Task: estimate the transition-state theory on rev-vdW-DF2//r2SCAN+rVV10 result for (1,3-cyclohexadiene)(p-cymene)ruthenium adsorbed on bare W(110) surface (cell footprint 1.13 nm²) (remark: this method missed its lab check on desorption; crowded by its periodic images; the adsorbed molecule has a nearly broken bond).
Answer: activation energy for molecular desorption from the Arrhenius equation at 250 °C 4.22 eV, 150 °C rate constant for desorption as the intact molecule, as log10(k/s⁻¹) -30.0, 250 °C rate constant for desorption as the intact molecule, as log10(k/s⁻¹) -20.4, 350 °C rate constant for desorption as the intact molecule, as log10(k/s⁻¹) -13.9 and 450 °C rate constant for desorption as the intact molecule, as log10(k/s⁻¹) -9.2

Q: What does transition-state theory on r2SCAN+rVV10 give for HfCl4 adsorbed on a full inhibitor layer of bis(dimethylamino)dimethylsilane (bound by SiMe2(NMe2)2 → SiC4H12N* + C2H6N*; 1.3 per nm²), less one molecule per cell, on bare C54-TiSi2(001) (1.57 nm² cell) (remark: not checked against measurements; the slab has a lower form; with estimated vibrations)?
A: The activation energy for molecular desorption from the Arrhenius equation at 250 °C is 3.79 eV, the log10 A (s⁻¹), molecular desorption, 250 °C is 17.6, the 150 °C rate constant for desorption as the intact molecule, as log10(k/s⁻¹) is -27.5, the 250 °C rate constant for desorption as the intact molecule, as log10(k/s⁻¹) is -18.8 and the 350 °C rate constant for desorption as the intact molecule, as log10(k/s⁻¹) is -13.0.

Q: What does transition-state theory on rev-vdW-DF2//r2SCAN+rVV10 give for (cyclopentadienyl)tris(dimethylamido)hafnium adsorbed on a full inhibitor layer of diethyl sulfide (bound by Et2S → C2H5S* + C2H5*; 2.5 per nm²), less one molecule per cell, on bare Ru(0001) surface (cell footprint 1.57 nm²) (remark: not checked against measurements; with estimated vibrations)?
A: The activation energy for molecular desorption from the Arrhenius equation at 250 °C is 1.58 eV, the 150 °C rate constant for desorption as the intact molecule, as log10(k/s⁻¹) is 5.0, the 250 °C rate constant for desorption as the intact molecule, as log10(k/s⁻¹) is 8.6 and the 350 °C rate constant for desorption as the intact molecule, as log10(k/s⁻¹) is 11.0.

Q: What does transition-state theory on r2SCAN+rVV10 give for (2,4-dimethylpentadienyl)(ethylcyclopentadienyl)ruthenium adsorbed on a full inhibitor layer of bis(dimethylamino)dimethylsilane (bound by SiMe2(NMe2)2 + H* → SiC4H12N* + C2H7N; 2.1 per nm²), less one molecule per cell, on a-SiO2 with an OH site density of 4.1 sites/nm² (cell footprint 1.45 nm²) (remark: not checked against measurements; one patch of a glass that a learned potential made; the reference layer relaxed to a lower form; the slab has a lower form; with estimated vibrations)?
A: The activation energy for molecular desorption from the Arrhenius equation at 250 °C is 0.76 eV, the log10 A (s⁻¹), molecular desorption, 250 °C is 18.9, the 150 °C rate constant for desorption as the intact molecule, as log10(k/s⁻¹) is 9.8, the 250 °C rate constant for desorption as the intact molecule, as log10(k/s⁻¹) is 11.6 and the 350 °C rate constant for desorption as the intact molecule, as log10(k/s⁻¹) is 12.7.

Task: estimate the transition-state theory on optB88-vdW//r2SCAN+rVV10 result for MoO2Cl2 adsorbed on a full inhibitor layer of bis(dimethylamino)dimethylsilane (bound by SiMe2(NMe2)2 → SiC6H17N2* + ½ H2; 1.2 per nm²), less one molecule per cell, on bare Pt(111) (1.67 nm² cell) (remark: not checked against measurements; with estimated vibrations).
Answer: activation energy for molecular desorption from the Arrhenius equation at 400 °C 1.02 eV, 250 °C rate constant for desorption as the intact molecule, as log10(k/s⁻¹) 7.5, 400 °C rate constant for desorption as the intact molecule, as log10(k/s⁻¹) 9.7 and 550 °C rate constant for desorption as the intact molecule, as log10(k/s⁻¹) 11.1

Task: estimate the transition-state theory on optB88-vdW//r2SCAN+rVV10 result for bis(ethylcyclopentadienyl)ruthenium adsorbed on a full inhibitor layer of acetic acid (bound by AcOH → C2H3O* + O* + ½ H2; 3.9 per nm²) on bare Mo(110) surface (cell footprint 1.54 nm²) (remark: not checked against measurements; with estimated vibrations).
Answer: activation energy for molecular desorption from the Arrhenius equation at 250 °C 1.07 eV, 150 °C rate constant for desorption as the intact molecule, as log10(k/s⁻¹) 5.4, 250 °C rate constant for desorption as the intact molecule, as log10(k/s⁻¹) 7.9 and 350 °C rate constant for desorption as the intact molecule, as log10(k/s⁻¹) 9.5

Q: What does transition-state theory on rev-vdW-DF2//r2SCAN+rVV10 give for (cyclopentadienyl)tris(dimethylamido)hafnium adsorbed on a full inhibitor layer of bis(dimethylamino)dimethylsilane (bound by SiMe2(NMe2)2 + H* → SiC4H12N* + C2H7N; 1.7 per nm²), less one molecule per cell, on a-HfO2 with an OH site density of 6.7 sites/nm² (cell footprint 1.19 nm²) (remark: not checked against measurements; one patch of a glass that a learned potential made; with estimated vibrations)?
A: The activation energy for molecular desorption from the Arrhenius equation at 250 °C is 1.14 eV, the 150 °C rate constant for desorption as the intact molecule, as log10(k/s⁻¹) is 5.5, the 250 °C rate constant for desorption as the intact molecule, as log10(k/s⁻¹) is 8.2 and the 350 °C rate constant for desorption as the intact molecule, as log10(k/s⁻¹) is 9.9.

Task: estimate the transition-state theory on r2SCAN+rVV10 result for HfCl4 adsorbed on a full inhibitor layer of trimethoxy(propyl)silane (bound by Si(nPr)(OMe)3 + H* → SiC5H13O2* + CH4O; 1.8 per nm²), less one molecule per cell, on TiN(111) covered by a complete O layer continuing the N sublattice, with H on one third of the O atoms (cell footprint 1.62 nm²) (remark: not checked against measurements; with estimated vibrations).
Answer: activation energy for molecular desorption from the Arrhenius equation at 250 °C 1.65 eV, log10 A (s⁻¹), molecular desorption, 250 °C 18.7, 150 °C rate constant for desorption as the intact molecule, as log10(k/s⁻¹) -0.9, 250 °C rate constant for desorption as the intact molecule, as log10(k/s⁻¹) 2.8 and 350 °C rate constant for desorption as the intact molecule, as log10(k/s⁻¹) 5.4

Task: estimate the transition-state theory on rev-vdW-DF2//r2SCAN+rVV10 result for MoO2Cl2 adsorbed on a full inhibitor layer of iodoethane (bound by EtI + H* → C2H5* + HI; 4.5 per nm²) on a-Al2O3 with an OH site density of 7.2 sites/nm² (cell footprint 1.11 nm²) (remark: not checked against measurements; one patch of a glass that a learned potential made; the slab has a lower form; with estimated vibrations).
Answer: activation energy for molecular desorption from the Arrhenius equation at 400 °C 0.77 eV, 250 °C rate constant for desorption as the intact molecule, as log10(k/s⁻¹) 10.7 and 400 °C rate constant for desorption as the intact molecule, as log10(k/s⁻¹) 12.3

Q: What does transition-state theory on r2SCAN+rVV10 give for MoO2Cl2 adsorbed on a full inhibitor layer of butanethiol (bound by BuSH → C4H9S* + ½ H2; 6.1 per nm²), less one molecule per cell, on bare Co(0001) surface (cell footprint 1.47 nm²) (remark: not checked against measurements; with estimated vibrations)?
A: The activation energy for molecular desorption from the Arrhenius equation at 400 °C is 1.98 eV, the log10 A (s⁻¹), molecular desorption, 400 °C is 17.2, the 250 °C rate constant for desorption as the intact molecule, as log10(k/s⁻¹) is -1.9, the 400 °C rate constant for desorption as the intact molecule, as log10(k/s⁻¹) is 2.4 and the 550 °C rate constant for desorption as the intact molecule, as log10(k/s⁻¹) is 5.1.

Q: What does transition-state theory on r2SCAN+rVV10 give for RuO4 adsorbed on a full inhibitor layer of HCOOH (bound by HCOOH + NH2* → CHO2* + NH3; 4.3 per nm²) on amorphous Si3N4, surface groups: 4.3 NH2/nm² + 4.3 NH/nm² (cell footprint 1.16 nm²) (remark: not checked against measurements; one patch of a glass that a learned potential made; the slab has a lower form; with estimated vibrations)?
A: The activation energy for molecular desorption from the Arrhenius equation at 250 °C is 0.42 eV, the log10 A (s⁻¹), molecular desorption, 250 °C is 15.4, the 150 °C rate constant for desorption as the intact molecule, as log10(k/s⁻¹) is 10.4, the 250 °C rate constant for desorption as the intact molecule, as log10(k/s⁻¹) is 11.4 and the 350 °C rate constant for desorption as the intact molecule, as log10(k/s⁻¹) is 12.0.

Q: What does transition-state theory on HSE06-D3(BJ)//r2SCAN+rVV10 give for tricarbonyl(trimethylenemethane)ruthenium adsorbed on wurtzite CoO(0001) with 5.7 bridging OH per nm² (a model of cobalt's native oxide) (1.40 nm² cell) (remark: not checked against measurements)?
A: The activation energy for molecular desorption from the Arrhenius equation at 250 °C is 0.56 eV, the 150 °C rate constant for desorption as the intact molecule, as log10(k/s⁻¹) is 10.3, the 250 °C rate constant for desorption as the intact molecule, as log10(k/s⁻¹) is 11.6, the 350 °C rate constant for desorption as the intact molecule, as log10(k/s⁻¹) is 12.5 and the 450 °C rate constant for desorption as the intact molecule, as log10(k/s⁻¹) is 13.1.

Q: What does transition-state theory on rev-vdW-DF2//r2SCAN+rVV10 give for aniline adsorbed on a-TiO2 with an OH site density of 4.1 sites/nm² (cell footprint 1.46 nm²) (remark: not checked against measurements; one patch of a glass that a learned potential made)?
A: The activation energy for molecular desorption from the Arrhenius equation at 250 °C is 0.99 eV, the 150 °C rate constant for desorption as the intact molecule, as log10(k/s⁻¹) is 6.1, the 250 °C rate constant for desorption as the intact molecule, as log10(k/s⁻¹) is 8.4, the 350 °C rate constant for desorption as the intact molecule, as log10(k/s⁻¹) is 9.9 and the 450 °C rate constant for desorption as the intact molecule, as log10(k/s⁻¹) is 11.0.

Task: estimate the transition-state theory on rev-vdW-DF2//r2SCAN+rVV10 result for 1,3-dimethylimidazol-2-ylidene adsorbed on bare Cu(111) (0.88 nm² cell) (remark: this method missed its lab check on desorption).
Answer: activation energy for molecular desorption from the Arrhenius equation at 250 °C 1.38 eV, 150 °C rate constant for desorption as the intact molecule, as log10(k/s⁻¹) 0.8, 250 °C rate constant for desorption as the intact molecule, as log10(k/s⁻¹) 3.9, 350 °C rate constant for desorption as the intact molecule, as log10(k/s⁻¹) 6.1 and 450 °C rate constant for desorption as the intact molecule, as log10(k/s⁻¹) 7.6

Q: What does transition-state theory on optB88-vdW//r2SCAN+rVV10 give for MoCl5 adsorbed on a full inhibitor layer of aniline (bound by aniline + OH* → C6H6N* + H2O; 2.3 per nm²) on monoclinic ZrO2(-111), hydroxylated (4.5 bridging OH per nm²) (cell footprint 1.33 nm²) (remark: not checked against measurements; with estimated vibrations)?
A: The activation energy for molecular desorption from the Arrhenius equation at 400 °C is 1.76 eV, the 250 °C rate constant for desorption as the intact molecule, as log10(k/s⁻¹) is 0.2, the 400 °C rate constant for desorption as the intact molecule, as log10(k/s⁻¹) is 4.0 and the 550 °C rate constant for desorption as the intact molecule, as log10(k/s⁻¹) is 6.4.

Task: estimate the transition-state theory on optB88-vdW//r2SCAN+rVV10 result for tricarbonyl(trimethylenemethane)ruthenium adsorbed on a full inhibitor layer of aniline (bound by aniline + OH* → C6H6N* + H2O; 4.2 per nm²), less one molecule per cell, on Cu2O(100) with bridging OH at an areal density of 5.6/nm², standing in for copper's native oxide (cell footprint 1.43 nm²) (remark: not checked against measurements; with estimated vibrations).
Answer: activation energy for molecular desorption from the Arrhenius equation at 250 °C 0.73 eV, 150 °C rate constant for desorption as the intact molecule, as log10(k/s⁻¹) 8.9, 250 °C rate constant for desorption as the intact molecule, as log10(k/s⁻¹) 10.6 and 350 °C rate constant for desorption as the intact molecule, as log10(k/s⁻¹) 11.7